With r²SCAN, we obtain for V4Ni [Fmmm] (at 12 GPa) a computed VBM–CBM gap of 0.00 eV.